Hf4ZnC2S (P-6m2) / r2SCAN meta-GGA / optical absorption per unit volume of a small spherical particle in water between 400 and 700 nm: 18 μm²/μm³ / optical absorption per unit volume of a small spherical particle in water between 700 and 1350 nm: 6.0 μm²/μm³
Sc3AgZn2 (P4/mmm) / r2SCAN meta-GGA / optical absorption per unit volume of a small spherical particle in water between 400 and 700 nm: 21 μm²/μm³ / optical absorption per unit volume of a small spherical particle in water between 700 and 1350 nm: 8.4 μm²/μm³
TiNb2Pt (P42/mmc) / r2SCAN meta-GGA / optical absorption per unit volume of a small spherical particle in water between 400 and 700 nm: 11 μm²/μm³ / optical absorption per unit volume of a small spherical particle in water between 700 and 1350 nm: 2.8 μm²/μm³
NbRh3In2 (P4/mmm) / r2SCAN meta-GGA / optical absorption per unit volume of a small spherical particle in water between 400 and 700 nm: 15 μm²/μm³ / optical absorption per unit volume of a small spherical particle in water between 700 and 1350 nm: 4.3 μm²/μm³
MgZr2In2 (P4/mbm) / r2SCAN meta-GGA / optical absorption per unit volume of a small spherical particle in water between 400 and 700 nm: 18 μm²/μm³ / optical absorption per unit volume of a small spherical particle in water between 700 and 1350 nm: 5.0 μm²/μm³
Ba2IrN (P4/mmm) / r2SCAN+rVV10 / optical absorption per unit volume of a small spherical particle in water between 400 and 700 nm: 25 μm²/μm³ / optical absorption per unit volume of a small spherical particle in water between 700 and 1350 nm: 9.7 μm²/μm³
Mg2Pd2CuZn5 (P4/mbm) / r2SCAN meta-GGA / optical absorption per unit volume of a small spherical particle in water between 400 and 700 nm: 18 μm²/μm³ / optical absorption per unit volume of a small spherical particle in water between 700 and 1350 nm: 2.0 μm²/μm³
Pt4SnSb3 (Pmm2) / r2SCAN meta-GGA / optical absorption per unit volume of a small spherical particle in water between 400 and 700 nm: 20 μm²/μm³ / optical absorption per unit volume of a small spherical particle in water between 700 and 1350 nm: 4.0 μm²/μm³
LaY2Cu4Ge4 (Immm) / r2SCAN meta-GGA / optical absorption per unit volume of a small spherical particle in water between 400 and 700 nm: 11 μm²/μm³ / optical absorption per unit volume of a small spherical particle in water between 700 and 1350 nm: 5.1 μm²/μm³
Ni2PdSe6 (C2/m) / r2SCAN+rVV10 / optical absorption per unit volume of a small spherical particle in water between 400 and 700 nm: 17 μm²/μm³ / optical absorption per unit volume of a small spherical particle in water between 700 and 1350 nm: 4.3 μm²/μm³
Pd2ZrSe3 (P21/m) / r2SCAN+rVV10 / optical absorption per unit volume of a small spherical particle in water between 400 and 700 nm: 10 μm²/μm³ / optical absorption per unit volume of a small spherical particle in water between 700 and 1350 nm: 12 μm²/μm³
NiPd4Pt2 (Cmmm) / r2SCAN meta-GGA / optical absorption per unit volume of a small spherical particle in water between 400 and 700 nm: 13 μm²/μm³ / optical absorption per unit volume of a small spherical particle in water between 700 and 1350 nm: 2.3 μm²/μm³
Ca2IrGa2 (C2/m) / r2SCAN meta-GGA / optical absorption per unit volume of a small spherical particle in water between 400 and 700 nm: 21 μm²/μm³ / optical absorption per unit volume of a small spherical particle in water between 700 and 1350 nm: 7.2 μm²/μm³
LaPO (Cmcm) / r2SCAN meta-GGA / optical absorption per unit volume of a small spherical particle in water between 400 and 700 nm: 11 μm²/μm³ / optical absorption per unit volume of a small spherical particle in water between 700 and 1350 nm: 2.7 μm²/μm³
ScZrNiPt (F-43m) / r2SCAN meta-GGA / optical absorption per unit volume of a small spherical particle in water between 400 and 700 nm: 21 μm²/μm³ / optical absorption per unit volume of a small spherical particle in water between 700 and 1350 nm: 7.6 μm²/μm³
La6RuIrPt2 (R3) / r2SCAN meta-GGA / optical absorption per unit volume of a small spherical particle in water between 400 and 700 nm: 17 μm²/μm³ / optical absorption per unit volume of a small spherical particle in water between 700 and 1350 nm: 5.7 μm²/μm³